HSE06 + spin-orbit coupling gives n-type conduction in InP$_{4}$N$_{7}$ (No. 31) a thermopower S with 1e+18 carriers/cm³ at 900 K of -736 uV/K, a thermopower S with 1e+19 carriers/cm³ at 900 K of -539 uV/K, a thermopower S with 1e+20 carriers/cm³ at 900 K of -345 uV/K and a thermopower S with 1e+21 carriers/cm³ at 900 K of -167 uV/K.